Simulation summary

Task: estimate the CCSD(T)//ωB97X-D3(BJ) result for the gas-phase formation of IrClF5 and AlCl2F from IrF6 and AlCl3 via ligand exchange (remark: not checked against measurements; strong spin-orbit coupling is left out).
Answer: reaction enthalpy ΔH_r (298 K) -66.6 kJ mol⁻¹